Calculated properties

Nb2Ru (P-3m1) (at 8 GPa) was studied in DFT-HSE06, where its calculated E_g equals 0.00 eV.
Within MACE-MPA-0 (machine-learned potential), SrMgZnAl2 (I-4m2) is found to have a V/N of 23.4 Å³/atom.
Within DFT-PBEsol, SrHg3Ga (I4mm) (uniaxial strain ε = -0.75% along [100]) is found to have a density of states N(E) averaged over approximately E_F ± 0.2 eV of 0.421 states/eV per atom, an E(ε) − E(0) of 0.166 meV atom⁻¹ and a uniaxial stress σ (positive in tension) of -0.340 GPa.
Ti3IrCo2 (P4/mmm) was studied in MVS, where its density of states N(E) averaged over approximately E_F ± 0.2 eV equals 0.724 states/eV per atom, its spin polarisation in the vicinity of the Fermi level equals 67.43 % and its largest local magnetic moment (spin contribution) equals 1.440 μB.
Ga3AsSb2 (P-4m2) was studied in r²SCAN+rVV10 (remark: doubtful: it includes the strain energy of another functional's geometry), where its E_f equals -0.25 eV atom⁻¹.
ordered Mg0.25Cd0.5Zn0.25Te (I-4) was studied in DFT-PBEsol (remark: doubtful), where its static dielectric constant ε_0 equals 10.6.
CsBi2F7 (Cmmm) (uniaxial strain ε = +0.75% along [001]) was studied in DFT-r2SCAN, where its calculated smallest valence-to-conduction band gap at the same k-point equals 4.167 eV.
hexagonal Mn3Ge was studied in PET-OMat-S (machine-learned potential) (remark: without LO-TO splitting), where its highest Γ-point phonon frequency equals 295 cm^-1.
Within DFT-PBEsol, NiCuAl2 (R3m) is found to have a density of states N(E) averaged over approximately E_F ± 0.2 eV of 0.450 states/eV per atom, an avg. Fermi velocity v_F of 5.042 10⁵ m/s, a Hill-averaged shear modulus G_H of 53.67 GPa, a Hill Young's modulus E_H of 141.0 GPa, a stiffness matrix element C11 of 180.7 GPa and a stiffness matrix element C12 of 97.72 GPa.
Within DFT-PBEsol, Ti3Nb3Al2C4 (P-3m1) is found to have a room-temperature resistivity of 32.0 μΩ cm.
Li3CoO4 (Cmmm) (in the unit cell of Li3IrO4) was studied in DFT (LDA), where its net magnetic moment μ equals 0.25 μ_B/atom.
Within DFT-HSE06, SrAg3Ga (I4mm) is found to have a calculated E_g of 0.00 eV.
Within DFT-PBEsol, 4H-germanium ((11-20) in-plane biaxial strain of +2.4%) is found to have a lowest optical-branch frequency at the BZ center (negative for an imaginary mode) of 47.37 cm^-1.
ZnAlBO4 (I-4) ((001) in-plane biaxial strain of -1.6%) was studied in PET-OMAD-S (machine-learned potential), where its V/N equals 10.0 Å³/atom.
ordered Hg0.2Zn0.8S0.6Se0.4 (R3m) was studied in DFT-PBEsol, where its E_f equals -0.62 eV atom⁻¹.
Within DFT-PBEsol, CaF2 (P-62m) is found to have a calculated E_g of 7.00 eV. In experiments on CaF2 (fluorite, Fm-3m), the band gap is 12.11 eV (298 K).